Ga₂TeSeS (space group Cc, #9) by r2SCAN+SOC => valence-band spin splitting 52 meV, spin splitting of the conduction band 12 meV, spin-splitting coefficient αCB 0.60 eV Å